Crystal & Space group & Theory & Shear modulus (VRH average) [GPa] & E$_{Hill}$ [GPa] & VRH Poisson's ratio & Longitudinal sound speed in the polycrystalline material [km/s] & Transverse acoustic velocity v$_{T}$ in polycrystalline form [km/s] & Debye temperature from elastic constants [K] \\
\hline
ordered Mo$_{0.5}$W$_{0.5}$GeSi & Cmmm, #65 & PET-OMAD-S (machine-learned potential) & 148.0 & 354.1 & 0.197 & 6.441 & 3.958 & 538.3 \\